Simulation summary

Formula & Space group & Method & Result \\
\hline
Ca2Ge4Ni3Pt & P-4m2, No. 115 & r2SCAN & PDOS(EF) of calcium 3d orbitals per eV per atom of Ca 0.31; PDOS(EF) of nickel 3d orbitals per eV per atom of Ni 0.48; PDOS(EF) of platinum 5d orbitals per eV per atom of Pt 0.37; PDOS(EF) of germanium 4s orbitals per eV per atom of Ge 0.025; PDOS(EF) of germanium 4p orbitals per eV per atom of Ge 0.37 \\
AsNi4P3Y2 & P-4m2, No. 115 & r2SCAN & PDOS(EF) of yttrium 4d orbitals per eV per atom of Y 0.31; PDOS(EF) of nickel 3d orbitals per eV per atom of Ni 0.41; PDOS(EF) of arsenic 4s orbitals per eV per atom of As 0.023; PDOS(EF) of arsenic 4p orbitals per eV per atom of As 0.16; PDOS(EF) of phosphorus 3p orbitals per eV per atom of P 0.23 \\
Rh8Ru & I4/mmm, No. 139 & r2SCAN & PDOS(EF) of ruthenium 4d orbitals per eV per atom of Ru 1.15; PDOS(EF) of rhodium 4d orbitals per eV per atom of Rh 0.95 \\
InO2W & C2/m, No. 12 & r2SCAN+U & PDOS(EF) of indium 5s orbitals per eV per atom of In 0.097; PDOS(EF) of indium 5p orbitals per eV per atom of In 0.13; PDOS(EF) of tungsten 5d orbitals per eV per atom of W 0.25; PDOS(EF) of oxygen 2p orbitals per eV per atom of O 0.099 \\
Ag2CuNpO6 & C2/m, No. 12 & r2SCAN+U & PDOS(EF) of silver 4d orbitals per eV per atom of Ag 0.36; PDOS(EF) of copper 3d orbitals per eV per atom of Cu 0.11; PDOS(EF) of neptunium 6d orbitals per eV per atom of Np 0.007; PDOS(EF) of neptunium 5f orbitals per eV per atom of Np 0.28; PDOS(EF) of oxygen 2p orbitals per eV per atom of O 0.25 \\
tau-boride B6Hf2Ni21 & - & r2SCAN & PDOS(EF) of hafnium 5d orbitals per eV per atom of Hf 0.38; PDOS(EF) of nickel 3d orbitals per eV per atom of Ni 0.71; PDOS(EF) of boron 2p orbitals per eV per atom of B 0.26 \\
Cu6SnZn6 & Immm, No. 71 & r2SCAN & PDOS(EF) of copper 3d orbitals per eV per atom of Cu 0.055; PDOS(EF) of zinc 3d orbitals per eV per atom of Zn 0.005; PDOS(EF) of tin 5s orbitals per eV per atom of Sn 0.12; PDOS(EF) of tin 5p orbitals per eV per atom of Sn 0.28 \\
B11 AuTi & - & r2SCAN & PDOS(EF) of titanium 3d orbitals per eV per atom of Ti 0.66; PDOS(EF) of gold 5d orbitals per eV per atom of Au 0.050 \\
Hf3PdRh2 & Cmmm, No. 65 & r2SCAN & PDOS(EF) of hafnium 5d orbitals per eV per atom of Hf 0.92; PDOS(EF) of rhodium 4d orbitals per eV per atom of Rh 0.62; PDOS(EF) of palladium 4d orbitals per eV per atom of Pd 0.37 \\
TcSi & P213 & r2SCAN & PDOS(EF) of technetium 4d orbitals per eV per atom of Tc 1.18; PDOS(EF) of silicon 3p orbitals per eV per atom of Si 0.11 \\
Fe14IrMn & Cmmm, No. 65 & r2SCAN & PDOS(EF) of manganese 3d orbitals per eV per atom of Mn 0.53; PDOS(EF) of iron 3d orbitals per eV per atom of Fe 0.52; PDOS(EF) of iridium 5d orbitals per eV per atom of Ir 0.28 \\
FePd6V & P4/mmm, No. 123 & r2SCAN & PDOS(EF) of vanadium 3d orbitals per eV per atom of V 1.47; PDOS(EF) of iron 3d orbitals per eV per atom of Fe 0.27; PDOS(EF) of palladium 4d orbitals per eV per atom of Pd 0.46 \\
NiPdTe3 & Cmc21, No. 36 & r2SCAN & PDOS(EF) of nickel 3d orbitals per eV per atom of Ni 0.65; PDOS(EF) of palladium 4d orbitals per eV per atom of Pd 0.32; PDOS(EF) of tellurium 5s orbitals per eV per atom of Te 0.034; PDOS(EF) of tellurium 5p orbitals per eV per atom of Te 0.47 \\
As4FeMn3 & P2/m, No. 10 & r2SCAN & PDOS(EF) of manganese 3d orbitals per eV per atom of Mn 0.31; PDOS(EF) of iron 3d orbitals per eV per atom of Fe 0.98; PDOS(EF) of arsenic 4s orbitals per eV per atom of As 0.025; PDOS(EF) of arsenic 4p orbitals per eV per atom of As 0.30 \\
ScMnRhPd & F-43m & r2SCAN & PDOS(EF) of scandium 3d orbitals per eV per atom of Sc 0.38; PDOS(EF) of manganese 3d orbitals per eV per atom of Mn 0.19; PDOS(EF) of rhodium 4d orbitals per eV per atom of Rh 0.25; PDOS(EF) of palladium 4d orbitals per eV per atom of Pd 0.22 \\
PrRe2 & P63/mmc, No. 194 & r2SCAN & PDOS(EF) of praseodymium 5d orbitals per eV per atom of Pr 0.33; PDOS(EF) of rhenium 5d orbitals per eV per atom of Re 0.85 \\